Calculated properties

1. w-AlN, complex formed by a Be dopant on an Al site and a Be dopant on an Al site (Be_{Al}–Be_{Al}), charge -1, spin 1/2, about Cs symmetry, nucleus: Al with 4 N at 1.87 to 1.91 Å, 1.88 Å from the atom with the most spin, mean of 2 alike: PBEsol on HSE06 geometries (remark: the isotropic part lacks core polarization) a_iso(²⁷Al) -24.6 MHz, ²⁷Al dipolar hyperfine coupling b (A_∥ = a_iso + 2b) 0.87 MHz
2. alpha-Al2O3 (R-3c), Ni dopant on an Al site (Ni_{Al}), charge 0, spin 1/2, about C1 symmetry, nucleus: Al with 6 O at 1.84 to 1.98 Å, 3.49 Å from the atom with the most spin: DD-PBE0 on HSE06 geometries (remark: the isotropic part lacks core polarization) a_iso(²⁷Al) 2.96 MHz, ²⁷Al dipolar hyperfine coupling b (A_∥ = a_iso + 2b) 0.75 MHz